DFT results

GFN1-xTB (tight binding) gives the neutral Se vacancy (V_Se) (site 1 of 4) in NbWMo2Se8 [Imm2, No. 44] (24-atom cell) (remark: doubtful: the cells may differ in a second way, such as a distortion that only some of them made, so their differences needn't come from the stated change) a density of states within about 0.4 eV of the Fermi level of 0.247 states/eV per atom.

r²SCAN predicts that Hf2MoSi2 [P4/mbm, No. 127] has a volume of 16.6 Å³ per atom.

PBEsol+DMFT gives TiTaW2 [F-43m, No. 216] a largest lasting moment of a d shell in the paramagnet of 0.181 μB, a largest instantaneous moment of a d shell of 1.608 μB and a mass enhancement of the quasiparticles of 1.064.

MACE-MPA-0+D3(BJ) (machine-learned potential) predicts that a substitutional P impurity at the O site (P_O) (site 2 of 3) in KInGe2O6 [C2/c, No. 15] (1 in 24) has a substitution energy of 5.62 eV.